DFT results

With GGA-PBEsol, we obtain for tetragonal Hf2NbCN2 [I4mm, No. 107] a N(E) within ~0.4 eV of EF of 0.309 states/eV per atom.
With r²SCAN, we obtain for orthorhombic Ta-Nb-Mo-W compound TaNb2MoW12 [Fmmm, No. 69] a N(E) within ~0.4 eV of EF of 0.400 states/eV per atom and an enthalpy of mixing ΔH_mix from the Pmmm end members NbMoW6 and TaNbW6 of -0.829 meV atom⁻¹.
With HSE, we obtain for Zn substituting for Cu in Ba2Pd6CuP [R-3m] (1 in 4) a N(E) within ~0.4 eV of EF of 0.330 states/eV per atom.
With r²SCAN, we obtain for Cu on the Ni site (Cu_{Ni}) (next to 6 Ni and 6 Pt) in orthorhombic Ni-Pt compound NiPt [Pmc2_1, No. 26] (on 1 of 12 sublattice sites) a N(E) within ~0.4 eV of EF of 0.980 states/eV per atom, a spin polarization near the Fermi level of -50.05 %, a net spin magnetisation per cell of 13.94 μ_B and a largest on-site spin moment of 1.043 μ_B.
Calculations on As on the Si site (As_{Si}) in trigonal strontium platinum copper silicide SrPt2CuSi2 [P-3m1, No. 164] (on 1 of 8 sublattice sites) with HISS yield a N(E) within ~0.4 eV of EF of 0.256 states/eV per atom.
With LDA, we obtain for Al on the Si site (Al_{Si}) (9-fold site) in orthorhombic zirconium silicide Zr5Si3 [Fmmm, No. 69] (on 1 of 12 sublattice sites) a N(E) within ~0.4 eV of EF of 0.980 states/eV per atom.
Calculations on Co on the Si site (Co_{Si}) (site 4 of 10) in trigonal SnGe2Si5 [P3m1, No. 156] (on 1 of 30 sublattice sites) with TM yield a N(E) within ~0.4 eV of EF of 0.160 states/eV per atom.
Calculations on Cd substituting for Ca in CaPtAl2 [R3m] (1 in 8) with vdW-DF-cx (remark: doubtful) yield a N(E) within ~0.4 eV of EF of 0.377 states/eV per atom.
Calculations on a neutral Sr vacancy (V_{Sr}) in tetragonal strontium yttrium rhodium antimonide Sr2YRh4Sb3 [P-4m2, No. 115] (supercell size: 30 atoms) with r²SCAN+SOC (remark: doubtful: the average over energy may be far from the value at the Fermi level itself, and can even change the other way) yield a N(E) within ~0.4 eV of EF of 0.624 states/eV per atom.
With optB88-vdW, we obtain for tetragonal Ba-Zn-Ga-Sn compound Ba2Zn3Ga4Sn [P-4m2, No. 115] a N(E) within ~0.4 eV of EF of 0.361 states/eV per atom.
With TASK, we obtain for neutral Si on the Co site (Si_{Co}) (next to 3 Ge, 8 Ni and 2 Si) in monoclinic Co2Ni6SiGe3 [Pm, No. 6] (supercell size: 24 atoms) a N(E) within ~0.4 eV of EF of 0.429 states/eV per atom.
Calculations on C substituting for B (next to 2 B) in W3RhB3 [Cmcm] (1 in 18) with GGA-PBEsol yield a N(E) within ~0.4 eV of EF of 0.401 states/eV per atom.
With r²SCAN+rVV10, we obtain for Ga on the Al site (Ga_{Al}) (site 9 of 9) in tetragonal Pt-Ag-Cu-Al compound PtAgCuAl9 [P4mm, No. 99] (on 1 of 36 sublattice sites) a N(E) within ~0.4 eV of EF of 0.281 states/eV per atom.
Calculations on Pd substituting for Pt in PtZn7 [Fm-3m] (25% Pd) with r²SCAN yield a N(E) within ~0.4 eV of EF of 0.228 states/eV per atom.
Calculations on tetragonal hafnium telluride Hf3Te2 [I4/mmm, No. 139] with rev-vdW-DF2 yield a N(E) within ~0.4 eV of EF of 0.604 states/eV per atom.
With HISS, we obtain for Cl on the I site (Cl_{I}) (site 2 of 3) in triclinic La6Ge3I5 [P-1, No. 2] (on 1 of 10 sublattice sites) a N(E) within ~0.4 eV of EF of 0.203 states/eV per atom.